Computed values

Crystal; Space group; Case; Functional; Remark; Result; experiment
cubic SrVO3; Pm-3m; -; RPBE; -; "DOS near EF (about ±0.2 eV) 0.341 states/eV per atom; near-EF spin polarization 18.02 %; highest spin moment of any atom 0.359 Bohr magnetons"; -
Ba2CdOsO6; Fm-3m, no. 225; -; WC; -; "DOS near EF (about ±0.2 eV) 0.503 states/eV per atom; near-EF spin polarization 95.51 %; highest spin moment of any atom 1.033 Bohr magnetons"; -
η-AuSn4; Ccce, no. 68; +1.6% biaxial strain in the (010) plane, other dimensions held; DFT (PBE); -; "DOS near EF (about ±0.2 eV) 0.463 states/eV per atom; avg. in-plane stress (+ = tension) 1.543 GPa"; -
TiTaSi4; F222, no. 22; -; DFT-LDA; -; DOS near EF (about ±0.2 eV) 0.249 states/eV per atom; -
L12 NbRu3; Pm-3m, no. 221; -; DFT (PBE); -; "DOS near EF (about ±0.2 eV) 1.146 states/eV per atom; average Fermi velocity 4.772 10⁵ m/s; GH 129.9 GPa; VRH-averaged elastic modulus E 335.8 GPa; elastic modulus C11 384.9 GPa; elastic modulus C12 212.5 GPa"; -
manganese(II) sulfide (MnS); P4/nmm, no. 129; at 2 GPa; LAK; -; "DOS near EF (about ±0.2 eV) 0.549 states/eV per atom; average Fermi velocity 3.125 10⁵ m/s; near-EF spin polarization -20.23 %; highest spin moment of any atom 1.704 Bohr magnetons"; MnS (α, Fm-3m) at ambient pressure: ordered moment 5 μB (for Mn, 4.2 K)
PtAl4; Ccce, no. 68; -; DFT (PBE); -; DOS near EF (about ±0.2 eV) 0.380 states/eV per atom; -
O3-lithium nickel oxide; -; +3.6% biaxial strain in the (0001) plane; SCAN; -; "DOS near EF (about ±0.2 eV) 0.499 states/eV per atom; average Fermi velocity 1.794 10⁵ m/s; near-EF spin polarization 100 %; highest spin moment of any atom 1.071 Bohr magnetons; ΔE vs. the undeformed cell 22.77 meV per atom; avg. in-plane stress (+ = tension) 12.15 GPa"; -
Eu2CrMnBi4; Imm2, no. 44; -; r2SCAN meta-GGA; doubtful; "DOS near EF (about ±0.2 eV) 0.741 states/eV per atom; near-EF spin polarization 0.59 %"; -
perovskite-type GdRh3B; -; -3.6% uniaxial strain along [001]; DFT-LDA; -; "DOS near EF (about ±0.2 eV) 0.677 states/eV per atom; near-EF spin polarization 0.11 %; highest spin moment of any atom 6.907 Bohr magnetons"; -
CrB-type molybdenum monoboride; -; at 10 GPa; revPBE; -; "DOS near EF (about ±0.2 eV) 0.431 states/eV per atom; average Fermi velocity 5.947 10⁵ m/s"; -
BiRuFe2O6; R3, no. 146; at 2.5 GPa; DFT (PBEsol); not the ground state; "DOS near EF (about ±0.2 eV) 0.611 states/eV per atom; near-EF spin polarization -73.29 %; highest spin moment of any atom 3.480 Bohr magnetons"; -
titanium aluminide (TiAl); P-6m2, no. 187; at 4 GPa; DFT (PBEsol); -; "DOS near EF (about ±0.2 eV) 1.204 states/eV per atom; average Fermi velocity 3.017 10⁵ m/s"; -
IrCoNi2Si4; Pm, no. 6; +1.2% biaxial strain in the (001) plane; DFT (PBEsol); -; "DOS near EF (about ±0.2 eV) 0.354 states/eV per atom; ΔE vs. the undeformed cell 3.301 meV per atom; avg. in-plane stress (+ = tension) 3.696 GPa"; -
ZrTi3NbN5; I4mm; -3% biaxial strain in the (001) plane; r2SCAN meta-GGA; -; "DOS near EF (about ±0.2 eV) 0.319 states/eV per atom; ΔE vs. the undeformed cell 41.94 meV per atom; avg. in-plane stress (+ = tension) -23.61 GPa"; -
CaMnFeBi2; I-4m2, no. 119; -; LAK; -; "DOS near EF (about ±0.2 eV) 0.691 states/eV per atom; near-EF spin polarization -52.73 %; highest spin moment of any atom 3.688 Bohr magnetons"; -